Computed values

When Be3Mg3SeTe5 in P3m1 is calculated with DFT-HSE06 (remark: doubtful), the CBM effective mass is 0.43 m_0.